Calculated properties

InMe3 adsorbed on α-quartz SiO2(0001) with 9.7 geminal silanols per nm², coverage 0.70 per nm², intact
functional: RPA@PBEsol//r2SCAN+rVV10
remark: not checked against measurements
E_slab+ads − E_slab − E_ads,free: -0.50 eV